HSE06+rVV10 on r2SCAN+rVV10 geometries gives one Re atom on free-standing pristine monolayer 1T-TiS2 (remark: not checked against measurements; a trap on the path costs more to leave) an out-of-plane migration barrier through the layer from the landing site of 0.61 eV.
RPBE on r2SCAN+rVV10 geometries predicts that one Y atom on a substrate-free 1T-HfSe2 single layer with an isolated Se vacancy in the upper atomic plane of Se (remark: not checked against measurements; may not be converged; assumes that the spin changes freely) has an Eb(top→bottom) through the sheet, referenced to the landing site of 2.07 eV and a bottom-to-top penetration barrier (Eb) from the as-landed adsorbed state of 1.69 eV.
r2SCAN+rVV10 predicts that one Mo atom on free-standing monolayer 1H-MoS2 with one S vacancy in the upper face, at 4% biaxial tension (remark: not checked against measurements; the top is a crossing of two electronic states; a lower path may be missing; a trap on the path costs more to leave; leaving the opening costs more) has an Eb(top→bottom) through the sheet, referenced to the landing site of 1.89 eV and a bottom-to-top penetration barrier (Eb) from the as-landed adsorbed state of 2.14 eV.
rev-vdW-DF2 on r2SCAN+rVV10 geometries gives lone Ga adatom on a suspended h-BN sheet, one layer thick, with a tetravacancy of one N and its three neighbours, its 6 edge atoms each saturated with one H (remark: not checked against measurements) an out-of-plane migration barrier through the layer from the landing site of 1.07 eV.
r2SCAN+rVV10 predicts that one Na atom on a substrate-free 1H-WS2 single layer with an isolated S vacancy in the upper atomic plane of S (remark: not checked against measurements) has an Eb(top→bottom) through the sheet, referenced to the landing site of 8.64 eV and a bottom-to-top penetration barrier (Eb) from the as-landed adsorbed state of 8.28 eV.
HSE06+rVV10 on r2SCAN+rVV10 geometries predicts that single Au atom on freestanding 1T-SnS2 monolayer with two S vacancies at nearest sites on opposite faces (remark: not checked against measurements; leaving the opening costs more) has an out-of-plane migration barrier through the layer from the landing site of 0.69 eV.
RPBE on r2SCAN+rVV10 geometries predicts that a single Ga atom on free-standing graphene with a divacancy whose rim is decorated with one H on each of its 4 atoms (remark: not checked against measurements) has an out-of-plane migration barrier through the layer from the landing site of 1.80 eV.
RPBE on r2SCAN+rVV10 geometries gives single Li atom on freestanding pristine monolayer 1H-MoSe2 (remark: not checked against measurements) an out-of-plane migration barrier through the layer from the landing site of 2.73 eV.
r2SCAN+rVV10 gives single Cd atom on a pristine graphene monolayer without a substrate (remark: not checked against measurements) an out-of-plane migration barrier through the layer from the landing site of 12.85 eV.
HSE06+rVV10 on r2SCAN+rVV10 geometries predicts that single Hf atom on freestanding 1T-ZrS2 monolayer with two S vacancies at nearest sites on opposite faces (remark: not checked against measurements; the empty opening is metastable; assumes that the spin changes freely) has an out-of-plane migration barrier through the layer from the landing site of 1.59 eV.
RPBE on r2SCAN+rVV10 geometries predicts that one Sb atom on a substrate-free 1T-HfSe2 single layer with an isolated Se vacancy in the upper atomic plane of Se (remark: not checked against measurements; may not be converged) has an Eb(top→bottom) through the sheet, referenced to the landing site of 3.50 eV and a bottom-to-top penetration barrier (Eb) from the as-landed adsorbed state of 1.28 eV.
r2SCAN+rVV10 predicts that one Zr atom on free-standing pristine monolayer GaS (remark: not checked against measurements; the atom pulls one of the sheet's from its place; a trap on the path costs more to leave; assumes that the spin changes freely) has an out-of-plane migration barrier through the layer from the landing site of 0.96 eV.
RPBE on r2SCAN+rVV10 geometries gives Ir on free-standing graphene with an O_4 divacancy (O substituting rim carbons) (remark: not checked against measurements; a trap on the path costs more to leave) an out-of-plane migration barrier through the layer from the landing site of 0.69 eV.
r2SCAN+rVV10 on rev-vdW-DF2 geometries predicts that one Y atom on a substrate-free 1H-NbS2 single layer with an isolated S vacancy in the upper atomic plane of S (remark: not checked against measurements; noisy, as this method makes the sheet falsely magnetic) has an Eb(top→bottom) through the sheet, referenced to the landing site of 2.89 eV and a bottom-to-top penetration barrier (Eb) from the as-landed adsorbed state of 3.21 eV.
RPBE on r2SCAN+rVV10 geometries predicts that one Au atom on free-standing nanoporous graphene with a pore made by removing one carbon hexagon, its 6 rim atoms replaced by O (remark: not checked against measurements; the saddle is unconfirmed) has an out-of-plane migration barrier through the layer from the landing site of 0.84 eV.
HSE06+rVV10 on r2SCAN+rVV10 geometries gives V (single atom) / free-standing pristine 1L GaS (remark: not checked against measurements; a trap on the path costs more to leave; assumes that the spin changes freely) an out-of-plane migration barrier through the layer from the landing site of 0.78 eV.